{"formula": "amorphous Al2O3 with 7.2 OH per nm²", "case": "reaction GaMe3 → GaMe2* + Me* (GaMe3 = trimethylgallium), 1.11 nm² cell", "xc": "r²SCAN+rVV10", "remark": "one patch of a glass that a learned potential made; other bonds change too; the slab has a lower form", "dTS(Ga–O) of the bond formed in the reaction [Å]": 2.36, "dTS(C–Al) of the bond formed in the reaction [Å]": 2.11, "dTS(Ga–C) of the bond cleaved in the reaction [Å]": 2.69, "lower bound on the magnitude of the imaginary vibrational frequency at the transition state [1/cm]": 125}